Simulation summary

crystal, symmetry, system, functional, remark, result
NbP, "I4_1md, #109", "free-standing (112) slab, 0.66 nm thick,, 6 atomic layers thick, different top and bottom surfaces, ordered adsorption of N (3.4 atoms/nm²) on the Nb-terminated top only, conduction along [1-10] at 300 K", PBEsol + non-self-consistent spin-orbit coupling on rescaled r²SCAN geometries, not checked against measurements; functionals differ widely on its moments; very sensitive to the Fermi level, ballistic Landauer conductance per unit width at μ − E_F = -0.2 eV 2.24 G₀/nm; ballistic Landauer conductance per unit width at μ − E_F = -0.1 eV 2.00 G₀/nm; ballistic Landauer conductance per unit width at μ − E_F = +0.1 eV 3.18 G₀/nm; ballistic Landauer conductance per unit width at μ − E_F = +0.2 eV 3.40 G₀/nm
Ta2N, P-3m1, "free-standing 1.47 nm thick (0001) film, 9 atomic layers, both faces Ta-terminated and cut 1.26 Å above the next N layer, 300 K, current along [11-20]", PBEsol on rescaled r²SCAN geometries, not checked against measurements, ballistic Landauer conductance per unit width at μ − E_F = -0.2 eV 13.0 G₀/nm; ballistic Landauer conductance per unit width at μ − E_F = -0.1 eV 11.5 G₀/nm; ballistic Landauer conductance per unit width at μ − E_F = +0.1 eV 9.24 G₀/nm; ballistic Landauer conductance per unit width at μ − E_F = +0.2 eV 10.3 G₀/nm
W, Im-3m, "free-standing 1.12 nm thick (110) film, 5 atomic layers, with 7 N atoms/nm² adsorbed in an ordered layer on the top face, 300 K, current along [1-1-1]", RPBE on rescaled r²SCAN geometries, not checked against measurements, "ballistic electrical conductance per unit transverse length 11.8 G₀/nm; area-normalized ballistic conductance 0.809 ×10¹⁵ S/m²; ballistic G/A as a fraction of the bulk value 0.939; conductivity ratio σ/σ_bulk assuming equal, constant relaxation times 0.620; G_bal/G_bal,clean along the same crystal direction 0.702"
PdSi, "Pnma, #62", "free-standing (100) slab, 0.56 nm thick,, slab of 8 atomic planes cleaved to leave Si 0.97 Å above the underlying Pd plane on each face, conduction along [001] at 300 K", PBEsol + non-self-consistent spin-orbit coupling on rescaled r²SCAN geometries, not checked against measurements, ballistic Landauer conductance per unit width at μ − E_F = -0.2 eV 4.10 G₀/nm; ballistic Landauer conductance per unit width at μ − E_F = -0.1 eV 3.55 G₀/nm; ballistic Landauer conductance per unit width at μ − E_F = +0.1 eV 1.94 G₀/nm; ballistic Landauer conductance per unit width at μ − E_F = +0.2 eV 2.09 G₀/nm
TiSi2, "Cmcm, #63", "free-standing (001) slab, 1.78 nm thick,, 10-monolayer film, J ∥ [1-10], 300 K", PBEsol on rescaled r²SCAN geometries, not checked against measurements, ballistic Landauer conductance per unit width at μ − E_F = -0.2 eV 5.81 G₀/nm; ballistic Landauer conductance per unit width at μ − E_F = -0.1 eV 4.28 G₀/nm; ballistic Landauer conductance per unit width at μ − E_F = +0.1 eV 2.82 G₀/nm; ballistic Landauer conductance per unit width at μ − E_F = +0.2 eV 3.81 G₀/nm
AlOs, "Pm-3m, #221", "free-standing (100) slab, 3.15 nm thick,, 21 atomic layers thick, Al-terminated top and bottom, current in the [010] direction at 300 K", PBEsol + non-self-consistent spin-orbit coupling on rescaled r²SCAN geometries, not checked against measurements, "ballistic electrical conductance per unit transverse length 41.7 G₀/nm; area-normalized ballistic conductance 1.03 ×10¹⁵ S/m²; ballistic G/A as a fraction of the bulk value 0.847; conductivity ratio σ/σ_bulk assuming equal, constant relaxation times 0.782"
TaC, "Fm-3m, #225", "free-standing (110) slab, 1.11 nm thick,, 7-monolayer film, J ∥ [001], 300 K", r2SCAN meta-GGA, not checked against measurements, ballistic Landauer conductance per unit width at μ − E_F = -0.2 eV 9.95 G₀/nm; ballistic Landauer conductance per unit width at μ − E_F = -0.1 eV 9.97 G₀/nm; ballistic Landauer conductance per unit width at μ − E_F = +0.1 eV 10.6 G₀/nm; ballistic Landauer conductance per unit width at μ − E_F = +0.2 eV 10.6 G₀/nm